Calculated properties

Calculations on P substituting for As (P_As) in zincblende indium monoarsenide (neutral) with GGA-PBEsol yield a distance from P to In (the 4 nearest In) of 2.59 Å.
Calculations on P substituting for O (P_O) in bixbyite diindium trioxide (charge +1, P relaxed off the site) with HSE yield a distance from P to In (the 4th nearest In among the neighbors of P and of its starting site) of 3.28 Å and a stretching force constant between P and In (the 4th nearest In among the neighbors of P and of its starting site) of 0.5 eV/Å².